Calculated properties

Q: What does DFT-LDA give for RbAgPo (P4/nmm)?
A: The formation energy is -0.47 eV/atom.

Q: What does r2SCAN meta-GGA give for Li2SnF6 (P-31m) (remark: without LO-TO splitting)?
A: The highest zone-center phonon is 572 cm-1.